Calculated properties

Task: estimate the LDA result for Cu3Ag3Al2 in P-62m (remark: doubtful: it includes the strain energy of another functional's geometry).
Answer: formation energy per atom -0.1 eV per atom

Task: estimate the PBEsol result for RaPbSO6 in P312.
Answer: V/N 15 Å^3/atom